First-principles data

r2SCAN+rVV10 gives C3H5KO4 (space group P21/c) an electrons per atom (filled shells, O 2p) of 4.8 and a band centre from the valence band top (filled shells, O 2p) of -2.89 eV.
DFT-r2SCAN gives Cu4 Ga2 Mn1 Sc1 (space group P4/mmm, #123) an electrons per atom (filled shells, Sc 3d) of 2.1, a band centre from the Fermi level (filled shells, Sc 3d) of -2.39 eV, an electrons per atom (filled shells, Mn 3d) of 5.6, a band centre from the Fermi level (filled shells, Mn 3d) of -3.14 eV, an electrons per atom (filled shells, Cu 3d) of 9.7 and a band centre from the Fermi level (filled shells, Cu 3d) of -3.51 eV.
r2SCAN+rVV10 predicts that La8 P1 Sb3 Te4 (space group R-3m, #166) has an electrons per atom (filled shells, La 5d) of 2.1, an electrons per atom (filled shells, La 4f) of 0.2, a band centre from the Fermi level (filled shells, La 4f) of -2.08 eV, an electrons per atom (filled shells, Sb 5s) of 1.5, a band centre from the Fermi level (filled shells, Sb 5s) of -9.26 eV and an electrons per atom (filled shells, Sb 5p) of 3.7.
DFT-r2SCAN predicts that Ag2 Ga1 Ge1 La1 (space group P4/nmm, #129) has an electrons per atom (filled shells, La 5d) of 2.1, a band centre from the Fermi level (filled shells, La 5d) of -2.21 eV, an electrons per atom (filled shells, La 4f) of 0.2, a band centre from the Fermi level (filled shells, La 4f) of -1.62 eV, an electrons per atom (filled shells, Ag 4d) of 9.7 and a band centre from the Fermi level (filled shells, Ag 4d) of -5.30 eV.
DFT-r2SCAN predicts that PdAu5Ga4 (space group C2/m) has an electrons per atom (filled shells, Ga 4p) of 2.1 and a band centre from the Fermi level (filled shells, Ga 4p) of -3.92 eV.
DFT-r2SCAN gives Cu2 K1 P2 Sc1 (space group P-3m1, #164) an electrons per atom (filled shells, K 3p) of 6.0, a band centre from the Fermi level (filled shells, K 3p) of -15.26 eV, an electrons per atom (filled shells, Sc 3d) of 1.9, a band centre from the Fermi level (filled shells, Sc 3d) of -3.15 eV, an electrons per atom (filled shells, Cu 3d) of 9.7 and a band centre from the Fermi level (filled shells, Cu 3d) of -3.73 eV.
DFT-r2SCAN predicts that Ba1 Ga4 Mg1 (space group P6/mmm, #191) has an electrons per atom (filled shells, Ba 5p) of 5.9, a band centre from the Fermi level (filled shells, Ba 5p) of -13.73 eV, an electrons per atom (filled shells, Ga 4s) of 1.2, a band centre from the Fermi level (filled shells, Ga 4s) of -6.18 eV, an electrons per atom (filled shells, Ga 4p) of 2.5 and a band centre from the Fermi level (filled shells, Ga 4p) of -3.09 eV.
r2SCAN+U gives La2 Mg1 Mn1 O6 (space group R-3, #148) an electrons per atom (filled shells, O 2p) of 5.0 and a band centre from the valence band top (filled shells, O 2p) of -1.96 eV.